Compound & Space group & Case & Method & Remark & Result \\
\hline
gas-phase reaction LaMeCl2 → LaCl2 + Me & - & - & a collision-limit estimate on PBE0-D3(BJ) & not checked against measurements & log10 of the upper limit to the high-pressure-limit rate constant (s⁻¹) at 200 °C -12.9; log10 of the upper limit to the high-pressure-limit rate constant (s⁻¹) at 300 °C -7.7; log10 of the upper limit to the high-pressure-limit rate constant (s⁻¹) at 400 °C -4.0 \\
the gas-phase protolysis MoCp(CO)2(NO) + N2H4 → Mo(NH2NH)(CO)2(NO) + CpH & - & - & transition-state theory with Eckart tunneling on ωB97M-V//ωB97X-D3(BJ) & this method missed its lab check on rates & log₁₀ reaction probability per collision (100 °C, high-pressure limit) -24.1; log₁₀ reaction probability per collision (200 °C, high-pressure limit) -20.3; log₁₀ reaction probability per collision (300 °C, high-pressure limit) -17.8; log₁₀ reaction probability per collision (400 °C, high-pressure limit) -16.0 \\
third activated complex of the reaction in which an aqueous H$_{2}$F$_{3}$⁻ ion breaks the silicon–oxygen bond of the SiO$_{2}$ model compound Si(OH)$_{3}$-OSiH$_{3}$ & - & 3 further explicit waters, etchant at 1 mol/L, associative path; at this point: H transfer & ωB97M-V/SMD//B3LYP-D4 & - & WBI(Si–O_leaving) 0.39; IAO partial charge of the central Si 1.92 e; charge of the departing O atom in the intrinsic atomic orbital basis -0.90 e \\
polar orthorhombic HfO$_{2}$ (space group 29) with a cation-site Ti fraction of 3.12% & - & cell relaxed to zero stress, single Hf$_{31}$TiO$_{64}$ SQS, all units switched together via the tetragonal structure & r²SCAN+rVV10 & this method missed its lab check; real films switch at far lower fields & ideal coercive field from the steepest point of the switching energy profile, forward 17.9 MV/cm; intrinsic coercive field from max. dE/dP along the path, backward switching 18.3 MV/cm \\
a-Y$_{2}$O$_{3}$/a-SiO$_{2}$ stack & - & Si atom (bonded to 4 O at 1.60 to 1.61 Å; 5.7 Å into the amorphous SiO2 from the interface) in a stack & r²SCAN ΔSCF on HSE06 geometries & atoms' shifts narrowly missed their lab check; one small model of the interface; the frozen core made Si's shifts 12% too large in test molecules & ΔBE(Si 2p) vs. the amorphous SiO$_{2}$ interior mean -0.17 eV \\
crystalline InF$_{3}$ & R-3c & etch reaction InF3(s) + CH3OH(g) → InF2(OCH3)(g) + HF(g) & RPBE//r²SCAN+rVV10 & only r2SCAN+rVV10 has a lab check's verdict & total reaction energy per atom removed 2.26 eV \\
gaseous Cu(OH)2 & - & name: dihydroxocopper & ωB97M-V//ωB97X-D3(BJ) & - & Cu 3d weight in the excess-electron MO of the relaxed anion 62 %; Cu 4s weight in the excess-electron MO of the relaxed anion 19 %; O 2p weight in the excess-electron MO of the relaxed anion 17 %; RMS orbital radius of the additional electron in the relaxed negative ion 1.2 angstrom \\
bare α-Al2O3(0001) & - & surface Al atom (bonded to 3 O, and to F of the adsorbate; 0.5 Å above the adsorbate-free surface's top heavy atom; one of 2 alike) beside reacted SiF2 (split into Si (on O) and 2 × F (on Al)), coverage 0.73 per nm² & r²SCAN+rVV10 & other products may be lower & length of the shortest aluminum–oxygen bond 1.72 angstrom; Al-O bond length (max) 1.87 angstrom; r(Al_surf–F_ads) 1.65 angstrom \\
SiO on (110)-oriented tetragonal MoSi$_{2}$ with a mixed Mo/Si terminating layer & - & - & r²SCAN+rVV10//rev-vdW-DF2 & the same calculation in rev-vdW-DF2 missed its lab check & E$_{ads}$ (negative if bound) -2.69 eV; formation energy w.r.t. H$_{2}$O(g) + SiH$_{4}$(g) + H$_{2}$(g) -0.93 eV \\
monoclinic P21/c phase of HfO$_{2}$ with 12.5% of its cations replaced by cerium atoms grouped on neighbouring sites & - & unstrained Hf$_{28}$Ce$_{4}$O$_{64}$ supercell & r²SCAN+rVV10 & - & effective number of nearest neighbors of Ce 6.7; mean bond length at Ce sites 2.250 angstrom; effective number of nearest neighbors of Hf 6.7; mean bond length at Hf sites 2.132 angstrom; effective number of nearest neighbors of O 3.4; mean bond length at O sites 2.145 angstrom \\
low-density a-InGaZnO$_{4}$ (ρ = 5.24 g/cm³) & - & O atom (bonded to 4 In; 3.46 Å from the defect) at an O vacancy (charge +2; the missing O was bonded to 1 In and 2 Zn; nearest metals Zn at 2.2 Å, In at 2.4 Å, Zn at 3.0 Å, Ga at 3.1 Å and Ga at 3.2 Å) & r2SCAN & not checked against measurements; a learned potential made the glass; without the cell's charged background, about 0.2 eV higher per unit of positive charge; with the core hole its sign may differ & ΔE$_{B}$(O 1s, initial state) with respect to the pristine-film O average 0.72 eV; O 1s binding energy shift in the initial-state approximation, relative to the same atom without the defect 0.39 eV \\
Al/Ru-terminated RuAl(110) with one Ru atom 4.2 Å below the surface replaced by As & - & - & BEEF-vdW on rescaled rev-vdW-DF2 geometries & the same calculation in rev-vdW-DF2 missed its lab check on pure metals & substitution energy of As for Ru (As referenced to gas-phase AsH$_{3}$ minus 3/2 H$_{2}$, Ru to solid Ru) 0.66 eV \\